- O₄RhTa in Cmmm: HSE06 with spin-orbit coupling calculated band gap 1.3 eV
- L21 AlPd₂Zr: r²SCAN calculated band gap 0.0 eV [experiment: band gap = 0 eV (Heusler, a metal, no gap)]
- Ga₂HfI₆ in P2₁/c: r2SCAN+rVV10 calculated band gap 1.9 eV
- Sm2O3 in R-3c: HSE06 (remark: 4f levels left out) calculated band gap 5.5 eV [experiment: Sm2O3 (phase not stated): band gap = 5.0 eV]
- AsSiTa in P4/nmm: r²SCAN calculated band gap 0.0 eV
- Mg₂Sb₂Sr in P3̄m1: HSE06 calculated band gap 1.5 eV
- pyrochlore Cd₂O₇Sb₂: HSE06 calculated band gap 2.3 eV
- Bi₂ILaO₄ in P4/mmm: HSE06 calculated band gap 2.0 eV
- Cd₃Cl₈Tl₂ in R3̄m: HSE06 calculated band gap 4.6 eV
- chloromagnesite (Cl₂Mg): DD-RSH-CAM calculated band gap 9.0 eV [experiment: band gap = 9.2 eV]
- CsTh3Sb4 in R-3m: PBE calculated band gap 0.0 eV
- Ga₂I₃ in P2₁/c: HSE06+D3 calculated band gap 3.0 eV
- BrCd in P3̄m1: DD-RSH-CAM with spin-orbit coupling calculated band gap 2.9 eV
- Cs3YBi2 in Ibam: HSE06 calculated band gap 1.0 eV
- YAlO3 in Pnma: HSE06 calculated band gap 7.4 eV
- F₆SbTl in R3̄: HSE06 calculated band gap 5.5 eV
- CaPd6Bi in P4/mmm: r²SCAN calculated band gap 0.0 eV
- K5Na(IO3)6 in P3, no spin: r²SCAN calculated band gap 3.3 eV
- BiO₂Tl in P2₁/m: HSE06 calculated band gap 2.7 eV
- F₆ScTl in R3̄: HSE06 calculated band gap 5.8 eV
- NaBaAs in P4/nmm, start: r²SCAN: GW (G0W0 from r2SCAN) calculated band gap 1.3 eV
- GaAlSeS2 in R-3m: HSE06 calculated band gap 2.5 eV
- Cu₃Se₄V in P4̄3m: DD-r2SCANH with spin-orbit coupling calculated band gap 1.7 eV
- OsTaTe₄ in Pmn2₁: r2SCAN+rVV10 calculated band gap 0.0 eV